Computed values

Task: estimate the r²SCAN+rVV10 result for the band of the rock of CH3 bonded to Si (the highest in wavenumber of 3 such; 3 modes per cell) at the reacting site before the step O-SiMe3* + ZrCp(NMe2)3 → O-Zr(C5H5)(NMe2)2* + SiMe3(NMe2) (earlier: SiMe3(NMe2) binds at O-H and loses NMe2 as HNMe2) on α-cristobalite SiO2(101) slab bearing 4.9 single silanols (≡Si-OH) per square nanometer of surface (1.6 nm² cell) (remark: not checked against measurements).
Answer: integrated IR absorption intensity per cell, polarised along the surface normal 36 km/mol

Task: estimate the rev-vdW-DF2 result for the band of the antisymmetric N-H stretch of weakly hydrogen-bonded NH2 bonded to Hf and Si (one mode per cell) at the reacting site before the step N-Hf(NH2)(NEtMe)2* + NH3 → N-Hf(NH2)2(NEtMe)* + HNEtMe (earlier: Hf(NEtMe)4 binds at N-H and loses NEtMe as HNEtMe, then NH3 replaces the grafted group's NEtMe with NH2, releasing HNEtMe) on (0001)-oriented β-Si3N4 with 6.0 NH2 and 6.0 NH surface species per nm² (1.5 nm² cell) (remark: not checked against measurements).
Answer: integrated IR absorption intensity per cell, polarised along the surface normal 0.3 km/mol

Q: What does DFT-PBEsol give for the band of the Mo-O stretch of O bonded to Mo (one mode per cell) at the reacting site after the step MoF6 → MoF5* + F* on adsorbate-free (-111) face of monoclinic-phase HfO2 (1.3 nm² cell) (remark: not checked against measurements; other bonds also changed, which the equation doesn't show; the product may have lower forms)?
A: The integrated IR absorption intensity per cell, polarised along the surface normal is 6.7 km/mol.

Q: What does DFT-PBEsol give for the band of the Si-H stretch of SiH bonded to three Si (one mode per cell) at the reacting site after the step BH3(g) → BH2* + H* (at neighbouring atoms of two dimers in one row (bare Si and bare Si)) on otherwise H-covered Si(001)-2×1 (2.4 nm² cell) (remark: not checked against measurements; the product may have lower forms; rough, from few k-points)?
A: The sum of the two in-plane components of the infrared intensity per cell is 12 km/mol.